Computed values

Crystal	Symmetry	Theory	Result
hexagonal BaAuPb	P$\bar{6}$m2	DFT (r2SCAN)	bulk modulus 40 GPa
orthorhombic Sr$_2$NdFeO$_5$	Ima2	r²SCAN+U	density 5.76 g/cm³; energy above competing phases 36 meV/atom